Computed values

Hf2Nb4CN5 (P3m1), neutral nitrogen on the carbon site (NC), 48-atom supercell; r2SCAN+SOC; density of states within about 0.4 eV of the Fermi level 0.287 states/eV per atom
L21 ZrCo2Al (110) surface, 8.5 Å thin film; HSE12s (remark: doubtful: it includes the strain energy of another functional's geometry); surface energy 2.11 J/m²
In2AlN2As (100) surface (Imm2), 3.7 Å thin film; HSE06 (remark: doubtful: it includes the strain energy of another functional's geometry); surface energy 0.58 J/m²
Ca3Ni4Sn4 (I-43m); HSEsol; density of states within about 0.4 eV of the Fermi level 0.475 states/eV per atom